We ran HSE06 (relaxed in HSE06) + transition-state theory with r2SCAN prefactors on H at an interstitial site in a-In2O3 (N = 180 atoms, sample 7) (remark: a learned potential made the glass; the activation energy is too high, to judge by measurements) and found that its activation energy of the defect's diffusivity at charge +1, 100 to 400 °C is 1.24 eV and its lg(D0 / cm² s⁻¹), charge state +1, Arrhenius fit over 100–400 °C is -1.6.

We ran HSE06 (relaxed in HSE06) + transition-state theory with r2SCAN prefactors on low-density a-InGaZnO4 containing one V_O, ρ = 5.24 g cm⁻³ (N = 168 atoms, sample 3) (remark: a learned potential made the glass; not checked against measurements; corrected for the glass's own relaxation) and found that its activation energy of the defect's diffusivity at charge +2, 100 to 400 °C is 1.80 eV and its lg(D0 / cm² s⁻¹), charge state +2, Arrhenius fit over 100–400 °C is 0.9.

When V_O in a-In-Ga-O (In:Ga = 3:1) (N = 180 atoms, sample 1) is calculated with DD-PBE0 + transition-state theory with r2SCAN prefactors (remark: a learned potential made the glass; not checked against measurements), the activation energy of the defect's diffusivity at charge +2, 100 to 400 °C is 1.33 eV and the lg(D0 / cm² s⁻¹), charge state +2, Arrhenius fit over 100–400 °C is -2.1.

When H at an interstitial site in amorphous In-Zn oxide (In:Zn = 1:3 at. ratio) (N = 153 atoms, sample 7) is calculated with HSE06 (relaxed in HSE06) + transition-state theory with r2SCAN prefactors (remark: a learned potential made the glass; the activation energy is too high, to judge by measurements; the highest saddle's energy is only estimated), the activation energy of the defect's diffusivity at charge +1, 100 to 400 °C is 1.31 eV and the lg(D0 / cm² s⁻¹), charge state +1, Arrhenius fit over 100–400 °C is -0.4.